Ge2SSe3 (space group No. 8) | DFT-r2SCAN | theoretical maximum gap around the Fermi energy: 1.432 eV | theoretical energy gap between occupied and unoccupied states: 1.432 eV
(100)-oriented Ti5In2Bi surface (space group No. 139), 8.4 Å film | HISS | electron work function: 4.22 eV
TaSi2 (space group P3212), La substituting for Ta, 1 in 9 | rev-vdW-DF2 | DOS near E_F (about ±0.4 eV): 0.291 states/eV per atom
(100)-oriented Sr2ZnNAs surface (space group No. 11), 19.5 Å film | DFT-r2SCAN | surface energy per unit area: 0.64 J/m2
chalcopyrite ZnSnAs2 (space group No. 122), substitutional Be on the Zn site, 1 in 8 | optB88-vdW (remark: doubtful: it includes the strain energy of another functional's geometry) | substitutional energy: 0.01 eV
B4P3As (space group P3m1), (11-20) surface, 4.8 Å film | DFT-HSE06 | ⟨d_NN⟩: 1.913 Å | vertical distance between the film's topmost and bottommost nuclei: 3.704 Å | minimum distance between any two atoms: 1.869 Å
Ta3B2 (space group No. 127), substitutional Cl on the B site, 1 in 12 | DFT (LDA) | DOS near E_F (about ±0.4 eV): 0.269 states/eV per atom
Pd5Ag (space group Cmmm), (010) surface, 5.9 Å film | DFT-r2SCAN | surface energy per unit area: 1.71 J/m2
Ga4AlAs3Sb2 (space group Cm), neutral As vacancy (next to 1 Al and 3 Ga), 30-atom cell, from the pure elements | DFT-PBEsol (remark: doubtful) | defect formation enthalpy ΔH_f: 3.15 eV
Ba2Ag4Zn3Ga (space group No. 115), neutral vacancy on the Ag sublattice (site 2 of 3), 30-atom cell | DFT-r2SCAN | DOS near E_F (about ±0.4 eV): 0.512 states/eV per atom
(100)-oriented orthorhombic BeSiN2 surface, 12.4 Å film | DFT-r2SCAN | theoretical electronic band gap: 2.84 eV
(10-11)-oriented ilmenite-type CaSnO3 surface, 13.6 Å film | DFT-HSE06 | theoretical min. direct gap: 3.808 eV